Relaxed structures from a DFT study of these cases:
- a Si dangling bond (backed by three N) with added NH2 near the interface of Si3N4 on the polar faces of GaN
- a Si dangling bond (backed by three N) near the interface of Si3N4 on the polar faces of GaN

They can include metastable forms and reference structures, such as a clean host or a free molecule. Learned potentials proposed many of the starting structures, and made any amorphous part.

A periodic cell (Ga75H22N147Si50), relaxed in HSE06:
294
Lattice="11.4786 0 0 -0.4415 11.4701 0 -0.2932 -0.2245 23.9293" pbc="T T T"
H 7.269 10.251 0.029
N 10.164 1.231 0.443
N 0.035 6.628 0.538
N 9.181 4.406 0.684
N 6.998 1.952 0.818
N 3.839 2.706 0.837
N 0.765 3.567 0.831
N 6.131 4.947 0.793
N 2.169 8.857 0.847
N 10.54 9.632 0.795
N 4.305 11.084 0.773
N 1.687 0.427 0.862
N 3.075 5.78 0.884
N 8.304 7.352 0.942
N 5.269 8.092 1.002
N 7.427 10.39 1.015
Ga 8.74 2.495 1.254
Ga 9.235 10.97 1.323
Ga 6.536 0.255 1.446
Ga 0.407 1.68 1.36
Ga 5.693 3.152 1.425
Ga 10.952 4.873 1.414
Ga 1.789 7.026 1.371
Ga 10.135 7.835 1.355
Ga 0.841 10.178 1.401
Ga 3.378 0.895 1.455
Ga 2.59 4.085 1.464
Ga 7.842 5.554 1.469
Ga 4.77 6.261 1.456
Ga 3.917 9.343 1.515
Ga 7.009 8.611 1.602
N 0.356 1.74 3.338
N 8.799 2.502 3.273
N 10.968 4.829 3.336
N 10.108 7.841 3.318
N 9.222 10.936 3.304
N 6.536 0.186 3.404
N 3.477 0.943 3.407
N 5.655 3.249 3.383
N 2.571 3.997 3.408
N 7.877 5.544 3.39
N 4.817 6.304 3.421
N 1.694 7.085 3.358
N 3.906 9.365 3.435
N 0.814 10.119 3.372
N 7.013 8.61 3.501
Ga 1.684 0.448 3.987
Ga 10.094 1.235 3.995
Ga 7.015 1.986 3.961
Ga 3.9 2.728 4.033
Ga 0.804 3.507 3.997
Ga 9.214 4.263 3.985
Ga 6.106 5.018 4.035
Ga 3.023 5.799 3.993
Ga -0.05 6.597 4.019
Ga 8.358 7.327 4.032
Ga 2.121 8.858 4.032
Ga 10.53 9.643 3.982
Ga 7.461 10.427 4.021
Ga 5.23 8.08 4.07
Ga 4.346 11.156 4.066
N 7.009 1.981 5.935
N 9.217 4.27 5.937
N 10.528 9.643 5.942
N 1.688 0.454 5.962
N 10.094 1.22 5.959
N 3.901 2.739 5.983
N 0.809 3.507 5.954
N 6.118 5.025 5.975
N 3.02 5.8 5.957
N -0.066 6.578 5.966
N 8.346 7.337 5.971
N 5.227 8.092 6.004
N 2.129 8.87 5.979
N 7.456 10.412 5.971
N 4.345 11.157 6.008
Ga 6.561 0.205 6.606
Ga 3.446 0.961 6.625
Ga 0.381 1.728 6.623
Ga 8.764 2.488 6.588
Ga 5.674 3.236 6.596
Ga 2.576 4.019 6.603
Ga 10.981 4.784 6.593
Ga 7.887 5.546 6.572
Ga 4.784 6.294 6.603
Ga 1.712 7.08 6.599
Ga 10.105 7.873 6.607
Ga 7.006 8.62 6.582
Ga 3.894 9.367 6.617
Ga 0.808 10.148 6.622
Ga 9.218 10.908 6.616
N 8.759 2.494 8.541
N 5.667 3.232 8.547
N 10.992 4.787 8.545
N 7.881 5.561 8.508
N 1.716 7.084 8.54
N 6.998 8.624 8.526
N 6.548 0.191 8.567
N 3.445 0.962 8.579
N 0.389 1.725 8.597
N 2.577 4.015 8.561
N 4.788 6.284 8.551
N 10.11 7.901 8.556
N 3.892 9.353 8.556
N 0.816 10.146 8.593
N 9.215 10.906 8.576
Ga 9.206 4.296 9.131
Ga -0.054 6.597 9.141
Ga 8.335 7.351 9.123
Ga 5.234 8.078 9.141
Ga 10.087 1.225 9.195
Ga 6.994 1.976 9.19
Ga 3.897 2.746 9.216
Ga 0.833 3.511 9.241
Ga 6.128 5.013 9.158
Ga 3.013 5.796 9.2
Ga 2.133 8.856 9.222
Ga 7.444 10.394 9.191
Ga 4.319 11.138 9.178
Ga 1.706 0.439 9.282
Ga 10.546 9.676 9.286
N 8.344 7.373 11.038
N 10.063 1.241 11.135
N 9.199 4.337 11.055
N 6.142 4.979 11.11
N 3.004 5.8 11.145
N -0.061 6.631 11.061
N 5.246 8.042 11.079
N 4.279 11.088 11.114
N 6.994 1.959 11.157
N 3.896 2.753 11.17
N 0.828 3.526 11.236
N 2.144 8.83 11.179
N 7.429 10.391 11.162
N 1.717 0.424 11.262
N 10.553 9.739 11.319
Ga 6.476 0.155 11.715
Ga 8.774 2.561 11.699
Ga 10.961 4.864 11.654
Ga 7.871 5.618 11.715
Ga 4.797 6.246 11.704
Ga 10.09 7.893 11.732
Ga 6.998 8.582 11.703
Ga 3.93 9.276 11.745
Ga 0.353 1.709 11.845
Ga 5.666 3.213 11.772
Ga 1.673 7.049 11.815
Ga 3.49 0.959 11.859
Ga 2.604 4.049 11.917
Ga 9.127 10.999 11.863
Ga 0.927 10.102 12.005
H 3.749 1.114 13.444
H 0.211 1.515 13.389
N 6.104 0.011 13.549
N 8.947 2.948 13.55
N 10.796 5.195 13.587
N 8.084 5.768 13.631
N 5.013 6.088 13.6
N 9.992 7.81 13.628
N 6.98 8.269 13.593
N 1.394 7.129 13.737
N 4.055 8.67 13.738
N 2.946 4.27 13.794
N 9.024 -0.001 13.938
N 5.573 3.125 13.869
H -0.018 4.531 14.009
N 1.563 9.813 13.956
H 6.542 3.379 14.09
Si 9.155 4.568 14.078
Si 8.398 7.407 14.147
H 4.264 9.603 14.122
Si 5.492 7.597 14.188
Si -0.223 6.832 14.262
Si 4.548 4.636 14.353
H 0.446 2.648 14.46
Si 2.378 8.336 14.474
H 9.318 10.974 14.488
Si 5.603 1.336 14.58
Si 6.958 11.185 14.618
Si 8.838 1.716 14.713
N 0.551 3.39 15.153
N 7.258 1.376 15.283
Si 2.171 3.902 15.262
Si 0.896 10.595 15.251
N 1.523 0.801 15.505
N 9.205 4.321 15.744
N 10.674 10.646 15.676
N 3.364 2.738 15.842
N 4.658 0.467 15.901
N 10.101 1.833 15.909
N 5.694 7.645 15.899
N 8.467 7.852 15.852
N 6.585 10.176 15.919
N -0.396 6.783 16.012
N 4.697 4.825 16.083
Si 10.613 3.456 16.171
N 2.8 8.043 16.161
Si -0.097 0.803 16.279
Si 3.022 1.176 16.276
H 9.046 5.108 16.356
N 1.938 5.252 16.386
Si 7.037 8.591 16.423
Si 9.802 7.581 16.895
Si 4.372 7.929 16.884
N 1.289 10.027 16.89
Si 5.272 10.867 16.912
Si 4.526 3.338 16.981
H 6.408 2.054 17.065
Si 0.487 5.747 17.148
Si 3.432 5.388 17.183
Si -0.362 10.197 17.295
N 4.246 9.575 17.512
N 11.066 4.212 17.611
Si 2.511 9.162 17.59
N 5.682 2.356 17.718
H 6.811 6.059 17.847
N 2.589 1.353 17.921
N 10.305 8.912 17.933
N -0.14 0.314 18
N 9.4 6.431 18.091
N 4.05 6.694 18.074
N 7.099 8.781 18.134
N 6.844 0.125 18.166
N 3.483 4.004 18.192
H 2.045 0.612 18.334
N 0.607 6.741 18.582
H 8.735 2.144 18.692
Si 7.931 5.993 18.801
Si 2.675 2.724 18.935
Si 7.375 10.372 18.866
Si 10.062 3.89 19.049
Si 5.9 1.28 19.149
N 9.654 2.21 19.117
N 8.358 4.431 19.347
N 2.11 8.843 19.323
Si 10.371 0.687 19.417
Si 10.572 6.512 19.373
N 8.983 10.676 19.491
Si 10.111 9.298 19.632
Si 6.513 8.139 19.681
Si 4.279 6.259 19.774
N 4.979 -0.071 19.942
Si 1.607 7.262 19.928
N 1.308 3.026 19.968
N 3.829 2.283 20.106
N 5.427 4.875 20.114
N 10.935 4.976 20.074
N 7.495 6.871 20.248
N 4.903 7.928 20.212
N 2.575 5.862 20.268
N 9.9 7.774 20.313
N 6.646 9.758 20.302
N 6.41 2.472 20.37
Si 7.101 4.05 20.432
N 2.142 0.316 20.498
Si 1.127 4.653 20.608
N -0.023 9.887 20.581
Si 1.722 10.059 20.566
Si 3.775 0.724 20.794
Si 4.902 3.355 20.753
Si 4.789 9.746 20.781
N 10.993 0.935 21.136
Si 1.134 1.596 21.052
H -0.379 10.699 21.099
N 0.7 7.356 21.542
Si 8.699 7.381 21.467
H 0.158 8.217 21.494
N 3.146 9.875 21.654
H 5.726 6.814 21.881
Si 7.263 10.096 21.906
N 8.371 0.28 22.148
N 7.34 4.342 22.177
N 0.777 4.825 22.317
N 8.204 8.749 22.314
N 4.52 3.607 22.413
N 9.545 6.029 22.358
N 5.534 10.145 22.383
H 7.568 0.821 22.487
N 4.068 0.921 22.47
Si 9.807 1.257 22.504
N 1.674 2.295 22.537
N 10.113 3.035 22.521
H 4.269 6.38 22.504
Si -0.166 6.231 22.642
N 5.274 6.314 22.63
Si 8.959 4.403 22.84
Si 3.428 2.388 23.046
Si 0.377 3.349 23.039
Si 5.766 4.705 22.974
Si 4.055 10.812 22.951
H 10.179 9.393 23.705
H 1.935 8.64 23.758
H 7.944 7.285 23.864
H 5.058 7.789 23.915

A periodic cell (Ga75H22N147Si50, charge +2), relaxed in HSE06:
294
Lattice="11.4786 0 0 -0.4415 11.4701 0 -0.2932 -0.2245 23.9293" pbc="T T T"
H 7.258 10.255 0.028
N 10.161 1.232 0.443
N 0.03 6.63 0.537
N 9.175 4.406 0.684
N 6.99 1.955 0.812
N 3.835 2.708 0.838
N 0.757 3.57 0.832
N 6.127 4.954 0.788
N 2.167 8.86 0.842
N 10.535 9.634 0.789
N 4.298 11.087 0.772
N 1.68 0.44 0.92
N 3.063 5.779 0.926
N 8.297 7.354 0.939
N 5.264 8.096 0.991
N 7.421 10.393 1.013
Ga 8.731 2.498 1.26
Ga 9.228 10.97 1.325
Ga 0.376 1.701 1.375
Ga 5.694 3.157 1.431
Ga 10.942 4.877 1.419
Ga 1.765 7.042 1.383
Ga 10.124 7.838 1.357
Ga 0.829 10.161 1.403
Ga 6.536 0.258 1.451
Ga 3.399 0.902 1.471
Ga 2.575 4.062 1.475
Ga 7.842 5.558 1.472
Ga 4.785 6.269 1.453
Ga 3.915 9.347 1.52
Ga 7.006 8.616 1.602
N 0.353 1.741 3.342
N 8.794 2.502 3.273
N 10.964 4.83 3.338
N 10.105 7.843 3.317
N 9.218 10.937 3.302
N 6.532 0.189 3.404
N 3.472 0.945 3.413
N 5.651 3.251 3.383
N 2.567 4.001 3.411
N 7.871 5.545 3.389
N 4.809 6.305 3.413
N 1.691 7.085 3.358
N 3.903 9.367 3.435
N 0.811 10.123 3.367
N 7.008 8.61 3.498
Ga 1.678 0.45 3.999
Ga 10.085 1.233 3.999
Ga 7.012 1.987 3.968
Ga 3.9 2.731 4.041
Ga 0.796 3.511 4.006
Ga 9.207 4.263 3.989
Ga 6.103 5.019 4.038
Ga 3.02 5.803 4.003
Ga -0.058 6.597 4.024
Ga 8.353 7.328 4.035
Ga 2.121 8.861 4.036
Ga 10.522 9.643 3.984
Ga 7.456 10.426 4.024
Ga 5.228 8.082 4.073
Ga 4.347 11.154 4.072
N 7.006 1.981 5.938
N 9.214 4.269 5.939
N 10.526 9.642 5.941
N 1.685 0.452 5.966
N 10.092 1.219 5.959
N 3.897 2.737 5.987
N 0.808 3.505 5.958
N 6.113 5.025 5.976
N 3.017 5.798 5.96
N -0.068 6.576 5.968
N 8.343 7.336 5.971
N 5.223 8.089 6.005
N 2.124 8.869 5.98
N 7.453 10.411 5.971
N 4.34 11.156 6.011
Ga 6.559 0.204 6.608
Ga 3.442 0.959 6.629
Ga 0.376 1.726 6.627
Ga 8.761 2.487 6.59
Ga 5.673 3.236 6.599
Ga 2.573 4.018 6.609
Ga 10.976 4.784 6.595
Ga 7.884 5.546 6.573
Ga 4.781 6.293 6.609
Ga 1.707 7.079 6.603
Ga 10.102 7.872 6.607
Ga 7.003 8.619 6.582
Ga 3.892 9.365 6.619
Ga 0.804 10.146 6.626
Ga 9.215 10.907 6.616
N 8.758 2.49 8.543
N 10.99 4.783 8.549
N 7.878 5.557 8.51
N 1.715 7.079 8.546
N 6.995 8.62 8.527
N 6.546 0.187 8.569
N 3.443 0.959 8.585
N 0.388 1.722 8.601
N 5.664 3.229 8.552
N 2.575 4.011 8.569
N 4.784 6.28 8.558
N 10.108 7.897 8.556
N 3.889 9.35 8.559
N 0.815 10.143 8.597
N 9.214 10.904 8.575
Ga 9.203 4.292 9.129
Ga -0.058 6.594 9.141
Ga 8.332 7.348 9.121
Ga 5.233 8.076 9.14
Ga 10.085 1.221 9.195
Ga 6.994 1.971 9.186
Ga 3.896 2.741 9.214
Ga 0.828 3.507 9.24
Ga 6.127 5.01 9.156
Ga 3.011 5.792 9.201
Ga 2.13 8.852 9.22
Ga 7.443 10.389 9.186
Ga 4.318 11.134 9.176
Ga 1.703 0.436 9.283
Ga 10.543 9.672 9.281
N 8.342 7.369 11.039
N 10.065 1.237 11.139
N 9.197 4.331 11.056
N 6.141 4.976 11.115
N -0.062 6.626 11.064
N 5.244 8.035 11.082
N 4.279 11.081 11.116
N 6.994 1.952 11.159
N 3.897 2.745 11.182
N 0.828 3.522 11.247
N 3.005 5.79 11.163
N 2.142 8.821 11.182
N 7.431 10.385 11.158
N 1.717 0.42 11.27
N 10.551 9.732 11.317
Ga 10.955 4.861 11.65
Ga 6.479 0.145 11.706
Ga 8.775 2.556 11.696
Ga 7.874 5.615 11.709
Ga 4.802 6.242 11.697
Ga 10.087 7.889 11.726
Ga 6.998 8.579 11.699
Ga 3.928 9.271 11.738
Ga 5.674 3.208 11.755
Ga 1.668 7.045 11.81
Ga 3.492 0.945 11.86
Ga 0.35 1.703 11.85
Ga 2.605 4.032 11.895
Ga 9.129 10.992 11.854
Ga 0.92 10.095 11.992
H 0.213 1.529 13.4
N 6.117 -0.005 13.543
H 3.765 1.114 13.451
N 8.937 2.945 13.552
N 10.781 5.192 13.587
N 8.069 5.766 13.633
N 5.005 6.081 13.608
N 9.989 7.802 13.627
N 6.975 8.268 13.594
N 1.403 7.096 13.748
N 4.05 8.659 13.742
N 2.98 4.239 13.836
N 9.034 -0.009 13.936
N 5.587 3.117 13.892
H -0.036 4.526 14.003
N 1.548 9.784 13.958
H 6.565 3.359 14.088
Si 9.142 4.564 14.08
Si 8.393 7.407 14.149
H 4.259 9.594 14.119
Si 5.49 7.604 14.192
Si -0.234 6.822 14.266
Si 4.604 4.625 14.376
H 0.452 2.671 14.459
Si 2.381 8.323 14.482
H 9.332 10.966 14.482
Si 5.634 1.32 14.564
Si 6.972 11.166 14.612
Si 8.846 1.704 14.707
N 0.542 3.411 15.161
Si 0.893 10.583 15.25
N 7.268 1.36 15.284
Si 2.135 3.952 15.307
N 1.534 0.796 15.497
N 9.192 4.324 15.749
N 10.675 10.649 15.677
N 4.663 0.497 15.89
N 10.106 1.837 15.907
N 3.316 2.79 15.897
N 5.692 7.64 15.902
N 8.465 7.851 15.854
N 6.583 10.17 15.919
N -0.398 6.784 16.016
N 4.722 4.828 16.1
Si 10.598 3.463 16.179
N 2.803 8.036 16.17
Si -0.098 0.803 16.275
Si 3.033 1.169 16.252
H 9.031 5.116 16.355
N 1.943 5.278 16.417
Si 7.037 8.586 16.428
Si 9.799 7.583 16.9
Si 4.378 7.943 16.889
N 1.288 10.027 16.889
Si 5.281 10.876 16.91
Si 4.57 3.354 17.003
H 6.427 2.047 17.064
Si 3.446 5.41 17.197
Si 0.472 5.76 17.164
Si -0.362 10.198 17.297
N 4.241 9.592 17.502
N 11.066 4.216 17.616
Si 2.509 9.166 17.594
N 5.7 2.35 17.718
H 6.811 6.051 17.846
N 2.59 1.361 17.903
N 10.304 8.913 17.935
N -0.127 0.32 18.001
N 9.4 6.433 18.098
N 4.067 6.705 18.085
N 7.096 8.779 18.138
N 6.847 0.126 18.165
H 1.931 0.667 18.235
N 3.5 3.999 18.19
N 0.599 6.747 18.594
H 8.746 2.143 18.666
Si 7.93 5.992 18.803
Si 2.673 2.717 18.944
Si 7.378 10.371 18.867
N 9.655 2.21 19.112
Si 10.061 3.891 19.056
Si 5.909 1.271 19.16
N 2.112 8.844 19.322
Si 10.371 0.689 19.417
N 8.359 4.43 19.351
Si 10.565 6.516 19.386
N 8.985 10.679 19.486
Si 10.109 9.3 19.634
Si 6.516 8.142 19.688
Si 4.28 6.281 19.791
N 4.984 -0.07 19.943
Si 1.603 7.268 19.933
N 1.314 3.03 19.972
N 3.836 2.278 20.096
N 5.415 4.874 20.108
N 10.937 4.977 20.08
N 7.49 6.867 20.25
N 4.904 7.938 20.224
N 2.576 5.865 20.264
N 9.893 7.779 20.321
N 6.649 9.763 20.305
N 6.407 2.475 20.371
Si 7.108 4.046 20.436
N 2.139 0.322 20.48
Si 1.128 4.657 20.613
N -0.022 9.888 20.58
Si 1.72 10.063 20.558
Si 3.773 0.716 20.791
Si 4.9 3.349 20.76
Si 4.791 9.75 20.784
N 10.989 0.936 21.134
Si 1.128 1.592 21.052
H -0.381 10.697 21.101
N 0.699 7.354 21.543
Si 8.692 7.379 21.474
H 0.16 8.22 21.499
N 3.142 9.887 21.647
H 5.673 6.885 21.948
Si 7.261 10.097 21.911
N 8.367 0.281 22.15
N 7.328 4.349 22.178
N 0.782 4.825 22.324
N 8.189 8.742 22.322
N 4.505 3.607 22.413
N 9.543 6.025 22.357
N 5.53 10.145 22.386
H 7.567 0.817 22.503
N 4.06 0.922 22.467
Si 9.801 1.258 22.505
N 1.662 2.281 22.546
N 10.107 3.037 22.52
H 4.194 6.336 22.458
Si -0.17 6.231 22.645
N 5.196 6.282 22.599
Si 8.952 4.405 22.844
Si 3.42 2.383 23.049
Si 0.364 3.346 23.04
Si 5.754 4.701 22.974
Si 4.053 10.815 22.951
H 10.17 9.392 23.7
H 1.932 8.639 23.752
H 7.941 7.294 23.862
H 5.036 7.818 23.903
